Simulation summary

According to r²SCAN, CuRhF6 (space group P-3) (remark: doubtful: the run may have ended in a false, metastable or unconverged electronic or spin state) has a magnetic moment of 0.17 μB per atom.
At the HSEsol level, Ti3Si (space group Fm-3m) shows a magnetic moment of 0.47 μB per atom.
According to GGA-PBEsol, TiFe4In (space group F-43m) (+2.4% equibiaxial strain in (111)) (remark: doubtful) has a magnetic moment of 1.03 μB per atom.
According to WC, CrRuFeAl (space group F-43m) has a magnetic moment of 0.25 μB per atom.
At the r2SCAN+rVV10 level, MnFe3In4 (space group P4/mmm) (remark: doubtful: it relaxed to a cell whose proportions differ from the given one's by over 8%) shows a magnetic moment of 1.47 μB per atom.
According to BEEF-vdW, Fe6Pt5Ni (space group Immm) has a magnetic moment of 1.61 μB per atom.
According to mBJ, Cu2MnSiSSe3 (space group Cm) has a magnetic moment of 0.62 μB per atom.
According to GGA-PBEsol, Sc2MnCo3 (space group P-3m1) (with the lattice vectors of Sc2MnRh3) has a magnetic moment of 0.79 μB per atom.
At the r2SCAN+rVV10 level, NiPS3 (space group C2/m) (+3% uniaxial strain along [100], other dimensions held) shows a magnetic moment of 0.00 μB per atom.
According to HSE, PtCo8 (space group I4/mmm) has a magnetic moment of 1.77 μB per atom.
At the r²SCAN level, ZrNi2Cd3 (space group P6/mmm) (with the lattice vectors of ZrNi2Zn3) shows a magnetic moment of 0.00 μB per atom.
According to BEEF-vdW, VHf2Se6 (space group P-31m) has a magnetic moment of 0.12 μB per atom.
According to HSEsol, K2RuF6 (space group P-3m1) has a magnetic moment of 0.22 μB per atom.
At the r²SCAN level, CuCoCl3I (space group P1) shows a magnetic moment of 0.67 μB per atom.
At the HLE17 level, Ba3Fe2GeO9 (space group P-3m1) shows a magnetic moment of 0.58 μB per atom.
At the GGA-PBEsol level, Ta2MoPd9 (space group P4/mmm) (+1.2% equibiaxial strain in (001)) (remark: doubtful) shows a magnetic moment of 0.32 μB per atom.
According to PBEsol+U, H4Pb2CuO4Cl2 (space group P4mm) has a magnetic moment of 0.08 μB per atom.
At the vdW-DF2 level, TiVO3 (space group R3c) shows a magnetic moment of 0.00 μB per atom.
According to PBEsol+SOC, PuSe2 (space group P4/nmm) has a magnetic moment of 1.54 μB per atom.
According to HSE, Mn2N (space group P-31m) (spins parallel) has a magnetic moment of 1.88 μB per atom.
At the TM level, SmIr3B (space group Pm-3m) (+1.5% biaxial (001) strain at constant perpendicular cell length) shows a magnetic moment of 1.00 μB per atom.
According to GGA-PBEsol, Pt4CoNi (space group P4/nmm) (+3% shear strain between [110] and [001]) has a magnetic moment of 0.68 μB per atom.
According to MGGAC, Sr2FeIr4Ge3 (space group P-4m2) (uniaxial [110] strain of +1.5%) has a magnetic moment of 0.36 μB per atom.
According to LDA, Cu3Nb2S8 (space group P-3m1) has a magnetic moment of 0.00 μB per atom.